Simulation summary

gaseous Ni(CO)2(PF3)⁺, doublet, cation of: dicarbonyl(trifluorophosphine)nickel by ωB97X-D3(BJ) => zero-point energy 0.708 eV
the gas-phase dissociative ionization e⁻ + PCl4 → PCl3 + Cl⁺ + 2 e⁻ by B2GP-PLYP-D3(BJ)//ωB97X-D3(BJ) (remark: not checked against measurements) => thermochemical threshold energy at 0 K 13.80 eV
am-InGaZnO4, O atom (bonded to 2 In, 1 Ga and 1 Zn; 3.69 Å from the defect) at an O vacancy holding one H (charge +1; as H on metal; the missing O was bonded to 1 In and 2 Ga; nearest metals Ga at 1.9 Å, Ga at 2.1 Å, In at 2.3 Å, Zn at 2.8 Å and Zn at 3.1 Å) by DFT-r2SCAN (remark: such values missed their lab check; a learned potential made the glass; includes a lasting rearrangement of the glass) => quadrupole coupling C_Q of ¹⁷O 4.80 MHz, field-gradient asymmetry η 0.44
the reaction Al(N(CH3)2)2* + TiCpCl3* → Al(N(CH3)2)2Cl* + TiCpCl2* on Al-terminated Al3Ti(110) by harmonic transition-state theory on RPBE//rev-vdW-DF2 => log10 of the forward rate constant in s⁻¹ (200 °C, per site at unit coverages) 3.4, log10 of the forward rate constant in s⁻¹ (300 °C, per site at unit coverages) 4.8, log10 of the forward rate constant in s⁻¹ (400 °C, per site at unit coverages) 5.8, log10 of the backward rate constant in s⁻¹ (300 °C, per site at unit coverages) 1.6
2H-WS2 [P63/mmc], K on W's site, with the pure elements as reservoirs by DFT-HSE06 (remark: not converged with the cell's size; a hybrid suits this metal reservoir poorly; not checked against measurements) => formation energy with Fermi level in mid gap 7.33 eV, most stable charge with Fermi level in mid gap -1 e, formation energy with Fermi level at valence band top (charge 0) 7.84 eV, formation energy with Fermi level at valence band top (charge -1) 8.12 eV
gaseous PtO, name: platinum monoxide by PBE0-D3(BJ)//ωB97X-D3(BJ) => adiabatic ionization energy 9.79 eV
Cs adatom on a free-standing 1H-MoSe2 monolayer with a V_Se2 column vacancy (top and bottom Se of the same column missing) by RPBE on r2SCAN+rVV10 geometries (remark: the same calculation in r2SCAN+rVV10 missed its lab check) => binding energy (at its deepest site, against the free atom, positive if bound) 2.03 eV, energy relative to the free atom (at the transition state for passing through) 4.21 eV, energy relative to an adatom on the pristine sheet (at its deepest site) -1.03 eV, energy relative to an adatom on the pristine sheet (at the transition state for passing through) 5.22 eV
C2H4 adsorbed on Si-terminated tetragonal WSi2(112) by RPBE//rev-vdW-DF2 (remark: the same calculation in rev-vdW-DF2 missed its lab check) => adsorption energy (negative if bound) -0.78 eV, formation energy (against CH4(g) and H2(g)) 1.64 eV